First-principles data

Calculations on TiRu2RhAl2 in Cmmm, orthorhombic with GGA-PBEsol (remark: without LO-TO splitting) yield a top optical phonon of 350 cm⁻¹. Calculations on Y2InAlN4 in P3m1, trigonal with GGA-PBEsol (remark: without LO-TO splitting) yield a top optical phonon of 744 cm⁻¹. Calculations on Bi2LuO4F in C2/m with r2SCAN+D3(BJ)-ATM (remark: without LO-TO splitting) yield a top optical phonon of 542 cm⁻¹. With HSE, we obtain for K3Cd2Cl7 in I4/mmm (on the lattice of Rb3Cd2Cl7) (remark: without LO-TO splitting) a top optical phonon of 227 cm⁻¹. With PET-MAD-S 1.6+D3(BJ) (machine-learned potential), we obtain for Rb2AuH5 in I4mm, tetragonal (under biaxial strain of +2.4% in the (001) plane) (remark: without LO-TO splitting) a top optical phonon of 2114 cm⁻¹. With PET-OMat-S+D3(BJ) (machine-learned potential), we obtain for CuZnAlSe3 in Cm, monoclinic (remark: without LO-TO splitting) a top optical phonon of 384 cm⁻¹. Calculations on Ga2Al3O8 in C2/m, monoclinic (+2% (010) biaxial strain, out-of-plane dimension fixed) with SevenNet-0 (machine-learned potential) (remark: without LO-TO splitting) yield a top optical phonon of 678 cm⁻¹. Calculations on InGaNBi in P3m1 with r²SCAN (remark: without LO-TO splitting) yield a top optical phonon of 593 cm⁻¹. With PET-MAD-S 1.6 (machine-learned potential), we obtain for Mo2RhCu in Pmmm (remark: without LO-TO splitting) a top optical phonon of 235 cm⁻¹. With HSE, we obtain for Ti2Rh in I4/mmm, tetragonal (under biaxial strain of -0.5% in the (100) plane) (remark: without LO-TO splitting) a top optical phonon of 376 cm⁻¹. With HISS, we obtain for Ag2PbGeCl6 in R3, rhombohedral (remark: without LO-TO splitting) a top optical phonon of 281 cm⁻¹. With GGA-PBEsol, we obtain for Ba2MgO2Cl2 in C2/m, monoclinic (remark: without LO-TO splitting) a top optical phonon of 651 cm⁻¹. Calculations on Sc4AsP2Te in Cmmm, orthorhombic with r²SCAN (remark: without LO-TO splitting) yield a top optical phonon of 301 cm⁻¹. Calculations on A15 V3Ga in Pm-3n, cubic (under biaxial strain of -1.5% in the (001) plane) with PET-MAD-S 1.6 (machine-learned potential) (remark: without LO-TO splitting) yield a top optical phonon of 262 cm⁻¹. With HSE, we obtain for NiPtAl2 in P4/mmm, tetragonal (remark: without LO-TO splitting) a top optical phonon of 340 cm⁻¹. With GGA-PBEsol, we obtain for K3PS4 in I-43m, cubic (remark: without LO-TO splitting) a top optical phonon of 508 cm⁻¹. Calculations on Ba2MnZn2P2O2 in I4/mmm, tetragonal (keeping the Ba2MnZn2As2O2 lattice) with GGA-PBEsol (remark: without LO-TO splitting) yield a top optical phonon of 374 cm⁻¹. Calculations on Mg3BN3 in P4/mmm, tetragonal (under biaxial strain of +1.5% in the (001) plane) with vdW-DF-cx (remark: without LO-TO splitting) yield a top optical phonon of 1712 cm⁻¹. Calculations on Ge3C in R-3m, rhombohedral with r²SCAN (remark: without LO-TO splitting) yield a top optical phonon of 651 cm⁻¹. Calculations on In3AlP2As2 in Amm2, orthorhombic (under uniaxial strain of +1% in the [001] direction) with r²SCAN (remark: without LO-TO splitting) yield a top optical phonon of 360 cm⁻¹. Calculations on Ba4SeTe3 in Cmmm (+1.6% biaxial strain in the (001) plane) with r²SCAN (remark: without LO-TO splitting) yield a top optical phonon of 119 cm⁻¹. Calculations on Sn3S2Se4 in P-3m1, trigonal (under biaxial strain of +4.5% in the (0001) plane) with rVV10 (remark: doubtful: it relaxed to a cell whose proportions differ from the given one's by over 8%; without LO-TO splitting) yield a top optical phonon of 257 cm⁻¹. Calculations on BaZrAs2O8 in P-3m1 with SevenNet-l3i5 (machine-learned potential) (remark: without LO-TO splitting) yield a top optical phonon of 940 cm⁻¹. Calculations on V3S2 in I4/mmm, tetragonal with rVV10 (remark: without LO-TO splitting) yield a top optical phonon of 392 cm⁻¹. Calculations on LiRh2In in Fm-3m, cubic with CHGNet 0.3.0 (machine-learned potential) (remark: without LO-TO splitting) yield a top optical phonon of 277 cm⁻¹. Calculations on AlGeSb in R-3m, rhombohedral with r²SCAN (remark: without LO-TO splitting) yield a top optical phonon of 384 cm⁻¹. Calculations on In2AlAsSb2 in I-4m2 with GGA-PBEsol (remark: without LO-TO splitting) yield a top optical phonon of 316 cm⁻¹. With vdW-DF2, we obtain for HfPdGe in F-43m, cubic (remark: without LO-TO splitting) a top optical phonon of 183 cm⁻¹. Calculations on K2AlH5 in P4/mmm, tetragonal with HISS (remark: without LO-TO splitting) yield a top optical phonon of 1558 cm⁻¹. With LDA, we obtain for Ga2SeSTe in Cc (remark: without LO-TO splitting) a top optical phonon of 366 cm⁻¹. Calculations on BaHfS3 in C2/m with r²SCAN (remark: without LO-TO splitting) yield a top optical phonon of 375 cm⁻¹. Calculations on NbIr in P4/mmm, tetragonal with PET-OMAD-S (machine-learned potential) (remark: without LO-TO splitting) yield a top optical phonon of 205 cm⁻¹.